{"formula": "corundum (alumina)", "case": "La-for-Al substitution, lowest-energy configuration for each charge state", "xc": "HSE06 hybrid DFT", "remark": "not checked against measurements", "relaxation volume (charge +1, Fermi level at the valence band top) [Å³]": 18.6, "relaxation volume (charge +1, Fermi level at the conduction band bottom) [Å³]": 26.8}
{"formula": "monoclinic hafnium oxide", "case": "In-for-Hf substitution complexed with a Ta-for-Hf substitution, lowest-energy configuration for each charge state", "xc": "HSEsol", "remark": "not checked against measurements", "relaxation volume (charge -1, Fermi level at the valence band top) [Å³]": 3.6, "relaxation volume (charge -1, Fermi level at the conduction band bottom) [Å³]": 1.8}
{"formula": "diamond cubic silicon", "sg": "Fd-3m, No. 227", "case": "substitutional S complexed with substitutional Zn, lowest-energy configuration for each charge state", "xc": "DD-r2SCAN", "relaxation volume (charge 0) [Å³]": 0.4, "slope of the formation energy with tensile biaxial strain in the (001) plane (charge 0) [meV/%]": -3, "slope of the formation energy with tensile strain under uniaxial stress along [110] (charge 0) [meV/%]": -1}